According to PET-MAD-S 1.6 (machine-learned potential), TiHfCN in P4/mmm (remark: without LO-TO splitting) has a highest optical phonon frequency at Γ of 633 1/cm.

According to DFT-r2SCAN, Ta2InLuO8 in P2, No. 3 has an a-axis length of 4.930 angstrom, a b lattice parameter of 5.765 angstrom and a c of 5.186 angstrom.